Task: estimate the r²SCAN result for LuCd (space group R$\bar{3}$m).
Answer: volume per atom 24.3 Å³ per atom

Task: estimate the r²SCAN result for Zr2InN (space group P63/mmc) (+1.5% biaxial strain in the (0001) plane).
Answer: volume per atom 17.8 Å³ per atom

Q: What does ωB97X give for CaZrN$_2$ (space group R$\bar{3}$m)?
A: The calculated smallest direct gap is 6.784 eV.

Q: What does DD-r²SCANH give for BaPbCdO$_2$Cl$_2$ (space group Cm)?
A: The calculated smallest direct gap is 4.952 eV.

Q: What does PBEsol give for YZn$_3$Ni$_2$ (space group Cmmm)?
A: The θ$_D$ from elastic constants is 368.4 K.

Task: estimate the r²SCAN result for MgGeS$_3$ (space group R$\bar{3}$).
Answer: formation energy per atom -0.77 eV/atom

Q: What does PET-MAD-S 1.6 (machine-learned potential) give for NiGe (space group P4/nmm) (-4.5% biaxial strain in the (110) plane, other dimensions held)?
A: The frequency of the lowest Γ-point optical mode (negative values denote imaginary frequencies) is 112.7 cm⁻¹.

Q: What does rVV10 give for TeP$_2$O$_6$F$_2$ (space group P$\bar{3}$) ((0001) biaxial strain, ε = -0.5%)?
A: The E$_{strained}$ − E$_{unstrained}$ is 0.109 meV/atom and the direction-averaged in-plane stress σ$_{ip}$ (positive for tension) is -0.239 GPa.

Q: What does r²SCAN give for γ-MgAgSb?
A: The electronic DOS in a window of about ±0.2 eV centered on the Fermi energy is 0.122 states/eV per atom, the isotropically averaged Drude plasma energy is 2.487 eV and the ρ$_{0λ}$ averaged over transport directions is 52.93 10⁻¹⁶ Ω m².

Task: estimate the PBEsol result for MgZn$_4$Te$_2$Se$_3$ (space group Cm).
Answer: VRH shear modulus G 22.90 GPa, polycrystalline Young's modulus (Hill) 60.24 GPa, isotropic Poisson ratio (VRH) 0.315, polycrystalline longitudinal elastic wave velocity v$_l$ 4.077 km/s and transverse sound velocity v$_t$ of the polycrystalline aggregate 2.118 km/s

Task: estimate the PBE0-1/3 result for KCaSb (space group P6$_3$/mmc) (with the lattice vectors of KSrSb).
Answer: calculated smallest direct gap 1.842 eV

Q: What does PBEsol give for LaHgAsO (space group P4/nmm)?
A: The volume per atom is 20.0 Å³ per atom.

Task: estimate the AM05 result for BaAu$_3$Si (space group R3m).
Answer: volume per atom 22.7 Å³ per atom

Q: What does HSE06 give for Pb3Hf2SnO9 (space group P3m1)?
A: The D$_{calc}$ is 9.675 g/cm^3, the average nearest-neighbor distance is 2.110 Å, the unit-cell parameter a is 5.829 Å, the c is 7.241 Å and the mean Sn-site bond distance (CN = 6) is 2.066 Å.

Task: estimate the r²SCAN result for TaNbIn (space group I4mm).
Answer: formation energy per atom 0.01 eV/atom

Task: estimate the PBEsol result for rock-salt HfC (space group Fm-3m).
Answer: volume per atom 12.2 Å³ per atom

Q: What does PBEsol give for CoTi (space group P4/mmm) (with the lattice vectors of CoMn) (remark: doubtful)?
A: The electronic DOS in a window of about ±0.4 eV centered on the Fermi energy is 1.213 states/eV per atom.

Q: What does MACE-MPA-0+D3(BJ) (machine-learned potential) give for ScLu$_2$AlO$_6$ (space group C2/m) (remark: without LO-TO splitting)?
A: The highest phonon wavenumber at q = 0 (without LO–TO splitting) is 714 cm⁻¹.

Q: What does PBEsol give for trigonal RbK2Nb3O9 (space group P3m1)?
A: The transverse sound velocity v$_t$ of the polycrystalline aggregate is 2.947 km/s and the θ$_D$ from elastic constants is 419.0 K.

Q: What does HISS give for B1 ZrN ([001], [110] shear strain component = +4.5%) (remark: doubtful)?
A: The E$_{strained}$ − E$_{unstrained}$ is 9.295 meV/atom.

Q: What does HSE06 give for Nb$_4$W$_3$Al (space group Pmmm)?
A: The electronic DOS in a window of about ±0.2 eV centered on the Fermi energy is 0.387 states/eV per atom.

Q: What does r²SCAN give for Sr$_2$AlNbO$_6$ (space group P4/mmm)?
A: The volume per atom is 12.0 Å³ per atom.

Task: estimate the PET-OMAD-S (machine-learned potential) result for Ga$_3$Al$_5$As$_4$P$_4$ (space group R3m).
Answer: VRH shear modulus G 39.76 GPa, polycrystalline Young's modulus (Hill) 101.1 GPa, second-order elastic constant C$_{11}$ 135.4 GPa, second-order elastic constant C$_{12}$ 48.11 GPa, second-order elastic constant C$_{13}$ 38.45 GPa and second-order elastic constant C$_{33}$ 143.1 GPa

Q: What does RPA@r²SCAN give for MoIrPt (space group I4mm)?
A: The formation energy per atom is -0.28 eV/atom.

Q: What does r²SCAN give for TiVMoCo (space group Imm2)?
A: The unit-cell parameter a is 4.239 Å, the cell length b is 4.242 Å, the c is 5.997 Å, the D$_{calc}$ is 7.814 g/cm^3, the average nearest-neighbor distance is 2.596 Å and the mean separation ⟨d⟩ between molybdenum and its 8 closest neighbors is 2.597 Å.

Q: What does PBEsol give for MnSi4 (space group I4/mmm)?
A: The total magnetic moment per atom is 0.07 μB per atom.

Q: What does r²SCAN give for LiAg2SO4F (space group P-42m)?
A: The m$_e$* is 0.50 m₀.

Q: What does rMS-RPBEl give for CaIn2Zn3 (space group P4/mmm)?
A: The volume per atom is 21.8 Å³ per atom.

Q: What does r²SCAN give for RbIn2TlSe4 (space group P-6m2) (+2% biaxial strain in the (10-10) plane, other dimensions held)?
A: The frequency of the lowest Γ-point optical mode (negative values denote imaginary frequencies) is 28.91 cm⁻¹, the orientationally averaged electronic relative permittivity ε$_r$,∞ is 7.558 and the polarization-averaged long-wavelength refractive index is 2.749.

Task: estimate the r²SCAN result for Ni8Sn (space group I4/mmm) (-1.5% biaxial strain in the (001) plane).
Answer: electronic DOS in a window of about ±0.2 eV centered on the Fermi energy 1.045 states/eV per atom, spin polarization near E$_F$ -64.16 %, maximum spin magnetic moment on a single atom 0.622 μ_B, E$_{strained}$ − E$_{unstrained}$ 4.119 meV/atom and direction-averaged in-plane stress σ$_{ip}$ (positive for tension) -4.040 GPa

Q: What does r²SCAN+rVV10 give for TcNiPdSe$_6$ (space group P312)?
A: The D$_{calc}$ is 6.736 g/cm^3, the average nearest-neighbor distance is 2.442 Å, the unit-cell parameter a is 6.313 Å, the c is 5.263 Å and the mean Tc-site bond distance (CN = 6) is 2.520 Å.

Task: estimate the LDA result for HfScInAl (space group I4/mmm).
Answer: electronic DOS in a window of about ±0.2 eV centered on the Fermi energy 0.963 states/eV per atom